First-principles data

HISS+SOC run on Ga5Al2SbAs6 (space group R3m) finished: atomic volume = 23 Å3/atom
PBEsol run on Ag4TiS4 (space group I-42m) finished: volumetric mass density = 5.351 g/cm^3, average nearest-neighbor distance = 2.398 angstrom, a = 5.901 angstrom, unit-cell parameter c = 10.83 angstrom, mean distance d_avg of the 5 nearest atoms from the S site = 2.468 angstrom
PBEsol run on CdTi2Mo (space group P4/mmm) finished: volumetric mass density = 7.531 g/cm^3, average nearest-neighbor distance = 2.736 angstrom, a = 3.218 angstrom, unit-cell parameter c = 6.475 angstrom, mean distance d_avg of the 14 nearest atoms from the Cd site = 3.051 angstrom
r2SCAN+rVV10 run on Nb10FeCo (space group I4/mmm) finished: net magnetization = 0.1 μB per atom
r2SCAN run on NiAs-type ScTe (space group P63/mmc), +1% uniaxial strain along [1-100] finished: lowest ω_opt(Γ) (< 0 if imaginary) = 118.8 1/cm
r2SCAN run on ScCo3B2 (space group P6/mmm), ε_[11-20] = +1%, uniaxial (remark: without LO-TO splitting) finished: highest-frequency Γ mode without LO–TO splitting = 673 1/cm
evGW0@r2SCAN run on K2SF4Cl2 (space group I4/m) finished: calculated Eg = 4.8 eV
PET-OMat-S (machine-learned potential) run on Cd3HgSTe3 (space group Pm), at 3 GPa (remark: without LO-TO splitting) finished: highest-frequency Γ mode without LO–TO splitting = 253 1/cm
MACE-MPA-0 (machine-learned potential) run on Ru3RhSn8 (space group P422), +2% biaxial strain parallel to (100) finished: lowest ω_opt(Γ) (< 0 if imaginary) = 56.47 1/cm
PET-OMAD-S (machine-learned potential) run on In5AlP6 (space group Pmm2) finished: atomic volume = 24 Å3/atom
HISS run on Cd2SiGeP2Bi2 (space group C2) finished: electron effective mass = 0.04 mₑ
PET-OMat-S (machine-learned potential) run on LaMn2Ga2 (space group I4/mmm) (remark: not the ground state; without LO-TO splitting) finished: highest-frequency Γ mode without LO–TO splitting = 214 1/cm
r2SCAN run on Na3MnH6 (space group R-3) (remark: without LO-TO splitting) finished: highest-frequency Γ mode without LO–TO splitting = 1787 1/cm
MACE-MPA-0 (machine-learned potential) run on Au2Cu3 (space group R-3m) finished: lowest ω_opt(Γ) (< 0 if imaginary) = 66.33 1/cm
PBEsol+D3 run on La2SSeH2 (space group P-3m1) finished: calculated Eg = 1.9 eV
SG4 run on MgMoPd6 (space group P4/mmm) finished: E_f = -0.3 eV/atom
HISS run on CdZn4S3Te2 (space group R3m), +1.5% (11-20) biaxial strain, out-of-plane dimension fixed finished: calculated Eg = 1.5 eV
SevenNet-l3i5 (machine-learned potential) run on Co3Si (space group Pm-3m), -0.75% biaxial strain in the (111) plane finished: E_strain = 1.446 meV/atom, half-trace of the in-plane stress tensor (compression negative) = -2.973 GPa
PBEsol run on In6AlP6Sb (space group R3m) finished: atomic volume = 26 Å3/atom
r2SCAN run on Cd2HgBe2S5 (space group R3m) finished: calculated Eg = 1.4 eV
mBJ run on MgGa2PbN4 (space group Pmm2), constrained to the MgGa2SnN4 lattice finished: calculated minimum direct band gap = 1.124 eV
PET-OMat-S (machine-learned potential) run on Pb2C (space group I-4m2) finished: E_f = 1.0 eV/atom
r2SCAN run on ZrTiGe (space group I4/mmm) finished: product of resistivity and electron mean free path along the c direction = 14.92 10⁻¹⁶ Ω m², total-energy difference E − E_P-62m = 27.14 meV/atom
HSE12 run on RbSnSb (space group R3m) finished: calculated Eg = 1.0 eV